First-principles data

ωB97M-V/SMD//B3LYP-D4 with no outer waters gives Fe(C₂H₈N₂)₂(H₂O)₂²⁺ (aq) (octahedral, quintet, ligand bound by 4 amine N; ligand, in any protonation state: ethylenediamine) an intrinsic atomic orbital partial charge on iron of 1.37 e, a mean intrinsic atomic orbital charge per ethylenediamine ligand of 0.24 e, an average H2O ligand charge (IAO) of 0.08 e, a maximum hydrogen IAO charge of 0.431 e and an unpaired spin population on the Fe atom of 3.77.